compound & space group & theory & result & expt. \\
\hline
Hf12Hg3Pb2B6Bi5 & P-6m2 & r²SCAN+rVV10 & density 12.67 g/cm³; energy above competing phases 35 meV/atom; cohesive energy 5.45 eV/atom; states at Fermi level 0.41 per eV per atom & - \\
In14WN16 & Pmn21 & DFT-r2SCAN & density 6.82 g/cm³; energy above competing phases 30 meV/atom; cohesive energy 3.92 eV/atom & - \\
BiSe2 & P-3m1 & r²SCAN+rVV10 & density 7.61 g/cm³; energy above competing phases 185 meV/atom; cohesive energy 2.83 eV/atom; states at Fermi level 0.67 per eV per atom & - \\
K2Th2O5 & C2/m & DFT-PBEsol & density 5.85 g/cm³; energy above competing phases 105 meV/atom & - \\
WO3 & R3c & r²SCAN+U & density 7.23 g/cm³; energy above competing phases -56 meV/atom & WO3 (P21/c): density 7.16 g/cm³ (crystalline, approximate) \\
Tl3CuBr6 & P21/c & r²SCAN+U+rVV10 & density 6.54 g/cm³; energy above competing phases 15 meV/atom & - \\
tetragonal GeS2 & I-42d & vdW-DF-cx & density 3.28 g/cm³; energy above competing phases -80 meV/atom & GeS2 (phase not stated): density 2.9 g/cm³ \\
Hf2C & P-3m1 & DFT-r2SCAN & density 12.41 g/cm³; cohesive energy 7.51 eV/atom; states at Fermi level 0.573 per eV per atom & - \\
Y2BiO2 & I4/mmm & DFT-r2SCAN & density 6.89 g/cm³; energy above competing phases -62 meV/atom; cohesive energy 6.18 eV/atom; states at Fermi level 0.12 per eV per atom & - \\
Ca8Sb2Te5 & Cmcm & r²SCAN+rVV10 & density 4.00 g/cm³; energy above competing phases 72 meV/atom; cohesive energy 4.02 eV/atom & - \\
RbTaF6 & R-3 & DFT-r2SCAN & density 4.87 g/cm³; cohesive energy 5.27 eV/atom & - \\
Zr5Al13Ge2 & Immm & DFT-r2SCAN & density 4.55 g/cm³; energy above competing phases 7 meV/atom; cohesive energy 4.66 eV/atom; states at Fermi level 0.22 per eV per atom & - \\
Mn2IrAg & P4/mmm & revTPSS & density 11.97 g/cm³; states at Fermi level 0.44 per eV per atom & - \\
BaAl2Ge2 & Pnma & r²SCAN+rVV10 & density 4.69 g/cm³; energy above competing phases -120 meV/atom; cohesive energy 4.07 eV/atom; states at Fermi level 0.06 per eV per atom & - \\
delta-BiB3O6 & - & DFT-r2SCAN & density 6.34 g/cm³; energy above competing phases -18 meV/atom; cohesive energy 6.10 eV/atom & BiB3O6 (C2): density 4.9 g/cm³ \\
fcc Sm & - & DFT-r2SCAN & density 7.37 g/cm³; states at Fermi level 1.24 per eV per atom & Sm (rhombohedral, R-3m): density 7.49 g/cm³ (293 K) \\
SrPd5Sn3 & Cmcm & r²SCAN+rVV10 & density 8.62 g/cm³; energy above competing phases 52 meV/atom; cohesive energy 4.45 eV/atom; states at Fermi level 0.43 per eV per atom & - \\
2H-NbS2 & - & r²SCAN+rVV10 & density 4.45 g/cm³; energy above competing phases -2 meV/atom & density 4.41 g/cm³ (hexagonal) \\
Nb5Pd4Au6 & P42/n & DFT-r2SCAN & density 13.63 g/cm³; energy above competing phases 61 meV/atom; cohesive energy 4.85 eV/atom; states at Fermi level 0.35 per eV per atom & - \\
Cs2NaTaSe4 & Fddd & r²SCAN+rVV10 & density 4.36 g/cm³; energy above competing phases 27 meV/atom; cohesive energy 4.03 eV/atom & - \\
Ni7Ga & Fm-3m & DFT-r2SCAN & density 9.23 g/cm³; energy above competing phases 17 meV/atom; cohesive energy 4.55 eV/atom; states at Fermi level 1.05 per eV per atom & - \\
Cd3B2S6 & R-3 & r²SCAN+rVV10 & density 3.77 g/cm³; energy above competing phases 184 meV/atom; cohesive energy 3.65 eV/atom & - \\
PbSi2O5 & Pnma & DFT-r2SCAN & density 4.88 g/cm³; energy above competing phases 37 meV/atom; cohesive energy 5.87 eV/atom & - \\
B1 NaF & - & DFT-r2SCAN & density 2.91 g/cm³; energy above competing phases -626 meV/atom; cohesive energy 3.94 eV/atom & density 2.804 g/cm³ (rock salt, X-ray density), cohesive energy 760 kJ/mol (atomization energy of the solid, per formula unit) \\